1. NaBiF6 [R-3]: an optimally tuned hybrid (PBE-based) tuned share of exact exchange at short range 37.8 %, spread of the Wannier function that it's tuned on 0.85 Å²
2. KCuZnTe₂ [I4̄m2, No. 119]: an optimally tuned hybrid (PBE-based) tuned share of exact exchange at short range 31.5 %, spread of the Wannier function that it's tuned on 3.27 Å²
3. CuCd2AlSe4 [I-4]: an optimally tuned hybrid (PBE-based) tuned share of exact exchange at short range 34.8 %, spread of the Wannier function that it's tuned on 2.80 Å²
4. GaSiTe [R3̄m, No. 166]: an optimally tuned hybrid (PBE-based) tuned share of exact exchange at short range 30.5 %, spread of the Wannier function that it's tuned on 2.17 Å²
5. Al4Ge2O8(OH)F3 [Pc]: an optimally tuned hybrid (PBE-based) tuned share of exact exchange at short range 33.1 %, spread of the Wannier function that it's tuned on 0.80 Å²
6. La₂SiO₄Se [Pbcm, No. 57]: an optimally tuned hybrid (PBE-based) tuned share of exact exchange at short range 36.1 %, spread of the Wannier function that it's tuned on 2.68 Å²
7. LaGaTe₂ [P2₁/m, No. 11]: an optimally tuned hybrid (PBE-based) tuned share of exact exchange at short range 23.7 %, spread of the Wannier function that it's tuned on 7.38 Å²
8. KAg2SbS4 [I-42m]: an optimally tuned hybrid (PBE-based) tuned share of exact exchange at short range 28.7 %, spread of the Wannier function that it's tuned on 1.98 Å²